{"formula": "La3Ga5HfO14", "sg": "No. 150", "case": "ion: H, by: interstitial, directions: 3", "xc": "a search for hops corrected in HSE06 (with a learned potential, which alone relaxed some or all structures)", "HSE06 hydrogen interstitial migration energy for three-dimensional diffusion [eV]": 0.662}
{"formula": "Zr2Sb(112) surface", "sg": "No. 139", "xc": "r2SCAN", "γ_surf [J m-2]": 1.3}
{"formula": "Y3GeN2", "sg": "No. 194", "case": "spin-restricted", "xc": "r2SCAN+rVV10", "atomic volume [Å3/atom]": 18}
{"formula": "Sr8RhZr7O24(201) surface", "sg": "No. 2", "xc": "r2SCAN", "remark": "perhaps lowered by a distortion", "γ_surf [J m-2]": 1.3}
{"formula": "Zn3Ti2O7", "sg": "No. 36", "xc": "r2SCAN", "formation enthalpy [eV/atom]": -2.4}
{"formula": "Pt4Ag(0001) surface", "sg": "No. 166", "xc": "RPBE", "RPBE adsorption energy of H [eV]": -0.37, "RPBE adsorption energy of S [eV]": -1.576, "ΔE_H* − ΔE_S* (RPBE) [eV]": 1.20}
{"formula": "Nb3NiSi3(001) surface", "sg": "No. 12", "case": "spin-restricted", "xc": "r2SCAN", "γ_surf [J m-2]": 2.0}
{"formula": "Ag2ZnSiO4(010) surface", "sg": "No. 7", "case": "sites: 1", "xc": "RPA, on RPBE's structures", "CO adsorption energy E_ads calculated within the random-phase approximation (RPA) [eV]": -0.25}
{"formula": "Ca3Mg2Ni13", "sg": "No. 166", "xc": "r2SCAN", "formation enthalpy [eV/atom]": -0.1}
{"formula": "Ca3RuO6", "sg": "No. 14", "case": "neutral vacant O site (VO), under oxygen-rich conditions", "xc": "r2SCAN", "defect formation energy [eV]": 0.8}
{"formula": "SnI4", "sg": "No. 14", "xc": "r2SCAN+rVV10", "magnitude of the lattice energy [kJ/mol]": 84.1}
{"formula": "YNi4Si(110) surface", "sg": "No. 65", "xc": "r2SCAN", "non-dissociative H2 adsorption energy with the r2SCAN functional [eV]": -0.29}
{"formula": "GdIBr2", "sg": "No. 12", "xc": "r2SCAN+rVV10", "formation enthalpy [eV/atom]": -1.9}
{"formula": "Ta3Nb13", "sg": "No. 38", "xc": "r2SCAN", "B0 [GPa]": 181}
{"formula": "Ba3GaN3", "sg": "No. 176", "xc": "DD-r2SCANH with spin-orbit coupling", "smallest vertical gap relative to the band gap Eg, both from DD-r2SCANH [eV]": 0.11}
{"formula": "Hf8C4N3", "sg": "C2/m", "case": "(001) surface", "xc": "r2SCAN", "γ_surf [J m-2]": 1.9}
{"formula": "B2 CaTe(100) surface", "xc": "r2SCAN+rVV10", "valence band maximum below the vacuum level [eV]": 5.8}
{"formula": "MgZnC8O8N12H20Cl4", "sg": "No. 2", "xc": "HSE06+D3", "atomic volume [Å3/atom]": 10}
{"formula": "Zr3Pd3Sb4(110) surface", "sg": "No. 220", "xc": "r2SCAN+rVV10", "γ_surf [J m-2]": 1.4}
{"formula": "YMg4Pd", "sg": "No. 51", "case": "interstitial O atom (O(i))", "xc": "r2SCAN", "single-atom oxygen binding energy in the host [eV]": 5.26, "volume occupied by a single inserted O atom [Å³]": 3.4, "net cell magnetic moment change ΔM for one added O atom [μ_B]": 0.00}
{"formula": "Lu2PtN2", "sg": "No. 139", "xc": "HSE06", "theoretical band gap [eV]": 0.0}
{"formula": "Ba2BiSbO6(10-11) surface", "sg": "No. 148", "xc": "r2SCAN", "γ_surf [J m-2]": 0.8}
{"formula": "HfZr2N", "sg": "Cmc21", "xc": "r2SCAN", "mass density [g/cm3]": 8.69, "decomposition energy ΔEd (compound minus competing phases) [meV/atom]": 16, "crystal binding energy relative to isolated atoms [eV/atom]": 6.66, "density of states at the Fermi level [per eV per atom]": 0.61}
{"formula": "Mg2RuSi2", "sg": "No. 12", "xc": "r2SCAN", "total magnetic moment per atom [μB/atom]": 0.0}